At the r2SCAN on HSE06 geometries level, Y_Si in α-quartz silicon dioxide [#154] (charge 0, spin 1/2, about C1 symmetry, nucleus: Y with 6 O at 2.02 to 2.88 Å, part of the defect, 2.59 Å from the atom with the most spin) shows a net spin on the atom (in its Voronoi cell) of -0.006 electrons. According to PBEsol on HSE06 geometries, interstitial O in 4H-SiC [P63mc] (4H polytype, charge -1, spin 1/2, about Cs symmetry, nucleus: Si with 1 O at 1.63 Å and 3 C at 1.86 to 1.88 Å, with the most spin) (remark: this charge is never the stable one; probably depends on the cell's size) has a net spin on the atom (in its Voronoi cell) of 0.148 electrons. At the PBEsol on HSE06 geometries level, the Sb_Si-Zn_Si complex in c-silicon (charge 0, spin 1/2, about Cs symmetry, nucleus: Si with 4 Si at 2.35 to 2.36 Å, 3.79 Å from the atom with the most spin, mean of 2 alike, the higher in isotropic coupling's size of 2 such) (remark: probably depends on the cell's size) shows a net spin on the atom (in its Voronoi cell) of 0.016 electrons. At the DD-PBE0 on HSE06 geometries level, the Ti_Si-V_N complex in beta-silicon nitride (charge -2, spin 1/2, on the N site with 3 Si at a mean 1.74 Å, about Cs symmetry, nucleus: Ti with 3 N at 2.00 to 2.02 Å, part of the defect and with the most spin) shows a net spin on the atom (in its Voronoi cell) of 0.829 electrons.